At the r²SCAN+U+rVV10 level, alpha-VTeO4 (absolute temperature 600 K) shows a cubic forces at classical thermal displacements percent of harmonic of 21, a four phonon percent of heat carrying phonons scattering of 12 and a tunnelling percent of conductivity of 17.